Simulation summary

Q: What does r²SCAN+rVV10 give for InMe3 adsorbed on α-cristobalite SiO2(101) with 4.9 NH2 per nm² (coverage 0.61 per nm², intact) (remark: the surface is metastable, as it has a lower form)?
A: The substrate deformation energy E_def,sub is 0.26 eV, the deformation energy of the adsorbate is 0.12 eV, the adsorbate-surface interaction energy E_int at the adsorbed geometry is -1.53 eV and the ΔEc,nl on adsorption (nonlocal dispersion term) is -0.30 eV.

Q: What does r²SCAN+rVV10 give for dimethylbis(dimethylamino)silane on a bare Cu(100) slab (non-dissociative adsorption, θ = 0.99 nm⁻²)?
A: The substrate deformation energy E_def,sub is 0.20 eV, the deformation energy of the adsorbate is 0.57 eV, the adsorbate-surface interaction energy E_int at the adsorbed geometry is -2.14 eV and the ΔEc,nl on adsorption (nonlocal dispersion term) is -0.82 eV.

Task: estimate the r²SCAN+rVV10 result for atomic N adsorbed on amorphous Si3N4 with 4.3 F and 4.3 NH per nm² (coverage of 0.86 × 10¹⁴ cm⁻²) (remark: one small patch, and a learned potential made the glass; the surface is metastable, as it has a lower form; a bond of the surface opens).
Answer: substrate deformation energy E_def,sub 5.69 eV, adsorbate-surface interaction energy E_int at the adsorbed geometry -8.55 eV, ΔEc,nl on adsorption (nonlocal dispersion term) -0.12 eV, ΔE_ZPE on adsorption 0.15 eV and maximum adsorbate vibrational wavenumber (harmonic approximation) 1451 cm^-1

Task: estimate the r²SCAN+rVV10 result for BCl3 adsorbed on fluorinated wurtzite ZnO(0001), with 5.6 bridging F per nm² (coverage 0.92 per nm², intact) (remark: the slab has an unscreened polarization field; a bond of the surface opens).
Answer: substrate deformation energy E_def,sub 1.38 eV, deformation energy of the adsorbate 1.82 eV, adsorbate-surface interaction energy E_int at the adsorbed geometry -5.50 eV, ΔEc,nl on adsorption (nonlocal dispersion term) -0.34 eV, ΔE_ZPE on adsorption 0.04 eV and maximum adsorbate vibrational wavenumber (harmonic approximation) 998 cm^-1